First-principles data

* clean copper (111) surface, reaction [C5H7O2]* + Zr(NMe2)4 → NMe2* + [C5H7O2]Zr(NMe2)3* (Zr(NMe2)4 = tetrakis(dimethylamido)zirconium) at a full inhibitor layer of acetylacetone (enol) (bound by Hacac → C5H7O2* + ½ H2; 2.7 per nm²), less one molecule per cell,, 1.48 nm² supercell, gas pressure 10 Pa: transition-state theory on optB88-vdW//r2SCAN+rVV10 (remark: not checked against measurements; a product has no bond to the surface, and might desorb; from a constrained structure, not a true saddle; the product can fall back, so it assumes a further step that takes 1 s; with estimated vibrations) log10 of the net rate per site in s⁻¹, ignoring competing reactions (150 °C) 4.2, log10 of the net rate per site in s⁻¹, ignoring competing reactions (250 °C) 2.9, log10 of the net rate per site in s⁻¹, ignoring competing reactions (350 °C) -0.3
* clean ruthenium (0001) surface, reaction HfCp(OMe)3 → C8H13HfO3* + H* (by C-H scission; HfCp(OMe)3 = (cyclopentadienyl)trimethoxohafnium), 1.01 nm² supercell, gas pressure 10 Pa: transition-state theory on optB88-vdW//r2SCAN+rVV10 (remark: r2SCAN+rVV10 missed its lab check on sticking probabilities; assumes that the H is carried off; crowded by its periodic images) log10 of the net rate per site in s⁻¹, ignoring competing reactions (150 °C) 4.1, log10 of the net rate per site in s⁻¹, ignoring competing reactions (250 °C) 4.1, log10 of the net rate per site in s⁻¹, ignoring competing reactions (350 °C) 4.1, log10 of the net rate per site in s⁻¹, ignoring competing reactions (450 °C) 4.0
* hydroxylated m-ZrO2(-111) with 4.5 bridging OH/nm², reaction O-H* + Ru(EtCp)2 → O-Ru(EtCp)* + EtCpH (Ru(EtCp)2 = bis(ethylcyclopentadienyl)ruthenium) at a full inhibitor layer of butylphosphonic acid (bound by BuPO3H2 + OH* → PC4H10O3* + H2O; 4.5 per nm²), 1.33 nm² supercell, gas pressure 10 Pa: transition-state theory on rev-vdW-DF2//r2SCAN+rVV10 (remark: not checked against measurements; from a constrained structure, not a true saddle; the final products' energy is unknown; the reference layer relaxed to a lower form; with estimated vibrations) log10 of the net rate per site in s⁻¹, ignoring competing reactions (150 °C) -113.2, log10 of the net rate per site in s⁻¹, ignoring competing reactions (250 °C) -91.9, log10 of the net rate per site in s⁻¹, ignoring competing reactions (350 °C) -77.5
* methylated amorphous SiO2 with 2.8 Si-CH3/nm² and 1.4 OH/nm² (model of SiOCH), reaction O-H* + Hf(MeCp)2Me(OMe) → O-Hf(MeCp)2(OMe)* + CH4 (Hf(MeCp)2Me(OMe) = methoxo(methyl)bis(methylcyclopentadienyl)hafnium), 1.45 nm² supercell, gas pressure 10 Pa: transition-state theory on r2SCAN+rVV10 (remark: this method missed its lab check on sticking probabilities; one patch of a glass that a learned potential made; the slab may have a lower form; with estimated vibrations) log10 of the net rate per site in s⁻¹, ignoring competing reactions (150 °C) 0.1, log10 of the net rate per site in s⁻¹, ignoring competing reactions (250 °C) -0.5, log10 of the net rate per site in s⁻¹, ignoring competing reactions (350 °C) -0.9, log10 of the net rate per site in s⁻¹, ignoring competing reactions (450 °C) -1.2
* clean tungsten (110) surface, reaction MoO2Cl2 → MoO2Cl* + Cl* at a full inhibitor layer of pyridine (bound by pyridine → C5H4N* + ½ H2; 4.7 per nm²), 1.48 nm² supercell, gas pressure 10 Pa: transition-state theory on rev-vdW-DF2//r2SCAN+rVV10 (remark: not checked against measurements; from a constrained structure, not a true saddle; other bonds change too; the adsorbed precursor is ionized, so this holds only at about one per cell; the inhibitors move aside, over an unknown barrier; the top may be a constrained point on the way into the layer; with estimated vibrations) log10 of the net rate per site in s⁻¹, ignoring competing reactions (250 °C) -5.1, log10 of the net rate per site in s⁻¹, ignoring competing reactions (400 °C) -4.1, log10 of the net rate per site in s⁻¹, ignoring competing reactions (550 °C) -4.3
* Si(100)-(2×1) with one Si–OH and one Si–H per dimer and all Si–OH sites along the same edge of the row, reaction O-H* + HfCl4 → O-HfCl3* + HCl, 1.18 nm² supercell, gas pressure 10 Pa: transition-state theory on optB88-vdW//r2SCAN+rVV10 (remark: r2SCAN+rVV10 missed its lab check on sticking probabilities) log10 of the net rate per site in s⁻¹, ignoring competing reactions (150 °C) 4.1, log10 of the net rate per site in s⁻¹, ignoring competing reactions (250 °C) 4.0, log10 of the net rate per site in s⁻¹, ignoring competing reactions (350 °C) 3.6, log10 of the net rate per site in s⁻¹, ignoring competing reactions (450 °C) 3.1
* amorphous WO3 with 4.1 × 10¹⁴ OH/cm² (model of W native oxide), reaction O-H* + Ru(tmm)(CO)3 → O-Ru(CO)3(tmm·H)* (Ru(tmm)(CO)3 = tricarbonyl(trimethylenemethane)ruthenium) at a full inhibitor layer of trimethoxy(propyl)silane (bound by Si(nPr)(OMe)3 + H* → SiC5H13O2* + CH4O; 2.0 per nm²), 1.46 nm² supercell, gas pressure 10 Pa: transition-state theory on rev-vdW-DF2//r2SCAN+rVV10 (remark: not checked against measurements; a structure isn't fully relaxed; an upper limit; from a constrained structure, not a true saddle; one patch of a glass that a learned potential made; other bonds change too; the final products' energy is unknown; the true top may be higher; with estimated vibrations) log10 of the net rate per site in s⁻¹, ignoring competing reactions (150 °C) -14.8, log10 of the net rate per site in s⁻¹, ignoring competing reactions (250 °C) -12.1, log10 of the net rate per site in s⁻¹, ignoring competing reactions (350 °C) -10.2
* amorphous HfO2 with 6.7 OH per nm², reaction O-H* + Hf(MeCp)2Me2 → O-Hf(MeCp)2Me* + CH4 (Hf(MeCp)2Me2 = dimethylbis(methylcyclopentadienyl)hafnium) at a full inhibitor layer of (dimethylamino)trimethylsilane (bound by SiMe3(NMe2) + H* → SiC3H9* + C2H7N; 2.5 per nm²), less one molecule per cell,, 1.19 nm² cell, gas at 10 Pa: transition-state theory on rev-vdW-DF2//r2SCAN+rVV10 (remark: not checked against measurements; one patch of a glass that a learned potential made; other bonds change too; with estimated vibrations) log10 of the net rate per site in s⁻¹, ignoring competing reactions (150 °C) -10.4, log10 of the net rate per site in s⁻¹, ignoring competing reactions (250 °C) -9.0, log10 of the net rate per site in s⁻¹, ignoring competing reactions (350 °C) -8.0